DFT results

* bare Rh(111), surface Rh atom (bonded to 9 Rh, and to Ta of the adsorbate; 0.1 Å above the adsorbate-free surface's top heavy atom) beside intact adsorbed Ta(NMe2)5, coverage 1.01 per nm²: r2SCAN on r2SCAN+rVV10 geometries (remark: at best metastable, as a reacted form is lower) initial-state Bader charge of Rh (no core hole) -0.28 e, Bader atomic charge q(Rh) in the core-hole final state, hole charge counted -0.34 e